With DFT-r2SCAN, we obtain for Cs4Cu3F10 [C2] a density of 4.86 g/cm³, an energy above competing phases of 3 meV/atom and a cohesive energy of 3.79 eV/atom.

Calculations on TcPt3 [Pm-3m] with DFT-r2SCAN yield a density of 18.49 g/cm³, a cohesive energy of 5.87 eV/atom and a states at Fermi level of 0.87 per eV per atom.